(101) face of α-cristobalite (SiO2) bearing 4.9 single silanols (≡Si–OH) per square nanometre, reaction O-H* + Si2H6 → O-SiH2(SiH3)* + H2 (first ligand exchange), 1.63 nm² supercell by transition-state theory on rev-vdW-DF2//r2SCAN+rVV10 (remark: r2SCAN+rVV10 missed its lab check on barriers) -> base-10 logarithm of the forward reaction rate constant (s⁻¹) from the adsorbed complex at 300 °C -2.0, base-10 logarithm of the forward reaction rate constant (s⁻¹) from the adsorbed complex at 400 °C -0.1
Si(110) with H termination away from the reaction site, reaction SiH4(g) → SiH3* + H* (dissociative adsorption) at two bonded surface atoms (bare Si and bare Si), 1.25 nm² surface cell by transition-state theory on r2SCAN+rVV10 (remark: this method missed its lab check on barriers) -> log10 of the surface reaction rate constant in s⁻¹, starting from the adsorbed state, at 800 °C 10.4
β-Si3N4(0001) with 6.0 NH2 and 6.0 NH per nm², reaction N-Ta(NMe2)4* + NH3 → N-Ta(NH2)(NMe2)3* + HNMe2 (co-reactant's ligand exchange; following N-H* + Ta(NMe2)5 → N-Ta(NMe2)4* + HNMe2; the grafted Ta is bonded to one NH of the surface), 1.50 nm² cell by transition-state theory on r2SCAN+rVV10 (remark: this method missed its lab check on barriers) -> log10 of the surface reaction rate constant in s⁻¹, starting from the adsorbed state, at 300 °C 4.3, log10 of the surface reaction rate constant in s⁻¹, starting from the adsorbed state, at 400 °C 5.3
otherwise clean Si(001)-2×1, reaction SiH2* → SiH* + H* (decomposition of an adsorbed fragment; the group's H moves to a surface Si atom that is bonded to its site) bridging neighbouring atoms of two dimers in one row (Ge and Ge), 2.36 nm² cell by transition-state theory on HSE06-D3(BJ)//r2SCAN+rVV10 (remark: r2SCAN+rVV10 missed its lab check on barriers; a state with two lone dangling bonds may have a lower, spin-polarized form) -> log10(k/s⁻¹) at 400 °C 4.9, log10(k/s⁻¹) at 600 °C 6.8, log10(k/s⁻¹) at 800 °C 8.0, log10(k/s⁻¹) at 1000 °C 8.8